{"formula": "m-HfO2", "case": "complex of a S dopant on an O site and a Si dopant on a Hf site, q = +1, S = 1/2, 4-fold coordinated O site with a mean Hf–O distance of 2.20 Å, approximate C1 symmetry", "xc": "DD-PBE0 on HSE06 geometries", "remark": "this charge is never the stable one", "net spin on all the Hf atoms [electrons]": 0.04, "net spin on all the O atoms [electrons]": 0.48, "net spin on all the S atoms [electrons]": 0.48, "net spin on all the Si atoms [electrons]": -0.01}